Simulation summary

| Crystal | Symmetry | System | Theory | Remark | Imaginary refractive index (589 nm) |
|---|---|---|---|---|---|
| LuYN₂ | P-3m1, trigonal | external pressure of 16 GPa | r2SCAN meta-GGA | doubtful | 0.847 |